Computed values

We ran RPBE at r2SCAN's lattice on B on Si's site next to C on Si's site in beta-Si3N4 (P63/m) (charge 0, C1 symmetry, local vibrational mode: the 3rd highest of 5, in a phonon gap) (remark: its lab check passed, but had no case like this) and found that its ω_harm is 827 cm^-1.
When an O atom (bonded to 2 Ga and 1 Zn; 3.09 Å from the defect) at interstitial H (charge -1; as a hydroxyl; nearest metals Zn at 2.5 Å, In at 2.7 Å, Ga at 2.7 Å, Ga at 2.9 Å and Ga at 3.0 Å) in In-Ga-Zn oxide (amorphous, 2:1:2 metal atomic ratio) is calculated with HSE06 on r2SCAN geometries (remark: such values missed their lab check; a learned potential made the glass; it may ionize in a larger cell; metals trap two of the electrons, and in HSE06 such forms are almost never as stable as charge +1; includes a lasting rearrangement of the glass), the ¹⁷O quadrupole coupling constant (C_Q) is 4.73 MHz.
When Hf/C co-substituted wurtzite AlN (4.17% of cation sites Hf, 4.17% of anion sites C) (stress-free, Al46Hf2C2N46 SQS supercell, one configuration) is calculated with r²SCAN (remark: not checked against measurements), the lattice parameter a is 3.143 Å and the lattice constant c is 4.967 Å.
We ran r2SCAN on r2SCAN+rVV10 geometries on a C atom (in C11H24HfN3; bonded to 3 H and N; one of 6 alike) of reacted HfCp(NMe2)3 (turned into C11H24HfN3 (with H from the slab, on O)) on monoclinic ZrO2(-111) hydroxylated to 4.5 bridged OH groups/nm² (surface coverage 0.75 nm⁻²) (remark: other products may be lower) and found that its ground-state q_Bader(C) is 0.31 e, its Bader atomic charge q(C) in the core-hole final state, hole charge counted is -0.79 e, its increase in the adsorbate's Bader electron population with the core hole (an overestimate of the charge transfer) is 0.10 and its peak-to-peak variation of the initial-state carbon 1s shift among like atoms is 0.34 eV.
We ran B2GP-PLYP-D3(BJ)//ωB97X-D3(BJ) on dissociative electron attachment to gas-phase ZrF4(CO) yielding F⁻ and ZrF3(CO) (remark: not checked against measurements) and found that its thermochemical threshold Eth(0 K) is 3.14 eV.
When an O atom (bonded to 4 In; to 3 In and 1 Ga without the defect; 3.07 Å from the defect) at an O vacancy holding one H (charge -1; as H on metal; the missing O was bonded to 4 In; nearest metals Ga at 1.6 Å, In at 2.2 Å, In at 2.3 Å, In at 2.6 Å and In at 3.7 Å) in a-In-Ga-O (cation ratio In:Ga = 3:1) is calculated with HSE06 on r2SCAN geometries (remark: such values missed their lab check; a learned potential made the glass; it may ionize in a larger cell; metals trap two of the electrons, and in HSE06 such forms are almost never as stable as charge +1; the sign means little, as η is near 1), the ¹⁷O quadrupole coupling constant (C_Q) is -3.11 MHz.
When P6_3mc GaN with a substitutional Zn_Ga concentration of 9.2×10²⁰ cm⁻³ (2.08% of Ga sites) (neutral dopants in a periodic supercell, undoped r2SCAN lattice parameters, without SOC) is calculated with TASK on r2SCAN geometries (remark: not checked against measurements), the EF depth below EV (undoped host in the RBA, same hole density p) is 0.136 eV and the Fermi-level density of states N(EF) for the same number of holes in rigid host bands is 1.1e+22 per eV per cm³.
We ran HSE06 on r2SCAN geometries on an O atom (bonded to 2 In, 1 Ga and 1 Zn; 3.99 Å from the defect) at an O vacancy (charge +2; the missing O was bonded to 1 In, 1 Ga and 2 Zn; nearest metals Zn at 2.4 Å, In at 2.4 Å, Zn at 2.6 Å, Ga at 2.8 Å and Ga at 3.6 Å) in In-Ga-Zn oxide (amorphous, 1:1:2 metal atomic ratio) (remark: such values missed their lab check; a learned potential made the glass; includes a lasting rearrangement of the glass) and found that its ¹⁷O quadrupole coupling constant (C_Q) is 2.76 MHz.
When atomic Br adsorbed on N-terminated ε-TaN(10-11) is calculated with RPBE//rev-vdW-DF2 (remark: the same calculation in rev-vdW-DF2 missed its lab check), the adsorption energy E_ads (negative = bound) is -3.75 eV and the ΔEf [HBr(g)/H2(g) reference] is -2.16 eV.
When the gas-phase dissociation 1-C4H8 → CH3CHCHCH2 + H (parent molecule: 1-butene) is calculated with PBE0-D3(BJ)//ωB97X-D3(BJ) (remark: not checked against measurements), the BDE at 0 K is 3.34 eV.
We ran ωB97M-V//ωB97X-D3(BJ) on the gas-phase dissociation SiCl(NMe2) → SiCl + NMe2 (remark: not checked against measurements) and found that its BDE at 0 K is 4.08 eV.
We ran transition-state theory on rev-vdW-DF2//r2SCAN+rVV10 on the reaction Si3H8(g) + H* → SiH3* + Si2H6(g) (exchange with a surface group; the molecule's Si atom gives one of its own H atoms to the leaving group, and takes the surface's) at a surface Si atom on H-covered Si(111) (1.15 nm² cell) (remark: not checked against measurements; a higher saddle may lie on the way) and found that its log10 of the number of barrier crossings per second per free site from the gas at 1 Torr, 400 °C is -8.9, its log10 of the number of barrier crossings per second per free site from the gas at 1 Torr, 600 °C is -6.5, its log10 of the number of barrier crossings per second per free site from the gas at 1 Torr, 800 °C is -4.9, its log10 of the number of barrier crossings per second per free site from the gas at 1 Torr, 1000 °C is -3.7, its log10(k/s⁻¹) from the adsorbed state at 400 °C is 0.1 and its log10(k/s⁻¹) from the adsorbed state at 600 °C is 2.9.
We ran rev-vdW-DF2//r2SCAN+rVV10 on Ge(100)-(2×1) with one H on each dimer atom and adsorbed F2 (coverage 0.78 per nm², reacted: split into HF (with H from the surface, unbound) and F (on Ge), 1 F-F bond opened) (remark: not checked against measurements) and found that its reactive adsorption energy from the gas (negative if exothermic) is -6.33 eV.
When the O primary knock-on atom (PKA) in alumina (corundum structure, PKA coordinated by 4 Al, 190-atom supercell, T = 0 K, recoil direction about 3° from [10-10] and 39° from the direction to a bonded neighbor, impact parameter 0.2 Å with the O atom 2.9 Å ahead, single trajectory at a PKA energy of 56.3 eV) is calculated with r2SCAN molecular dynamics, the E_kin of the PKA at 2.59 fs is 51.25 eV, the E_kin of the PKA at 3.91 fs is 45.22 eV, the E_kin of the PKA at 5.78 fs is 39.68 eV, the E_kin of the PKA at 8.32 fs is 34.10 eV, the E_kin of the PKA at 12.29 fs is 20.96 eV and the E_kin of the PKA at 18.98 fs is 10.52 eV.
We ran GGA-PBEsol on HfO2 with the tetragonal P42/nmc structure (epitaxially strained to the (101) plane of the polar phase at +2% biaxial strain, in its own lowest-energy orientation) (remark: not checked against measurements; the tetragonal cell is distorted, and is tetragonal only on average) and found that its mean optical dielectric constant is 5.12.
When MoSi2 (I4/mmm) (C11b structure, in compression along [100], other stresses relaxed) is calculated with r²SCAN, the minimum phonon frequency over q-points commensurate with a small supercell at a compressive strain of 8% (excluding acoustic modes at Γ, imaginary given as negative) is 4.78 THz and the minimum phonon frequency over q-points commensurate with a small supercell at a compressive strain of 10% (excluding acoustic modes at Γ, imaginary given as negative) is 2.86 THz.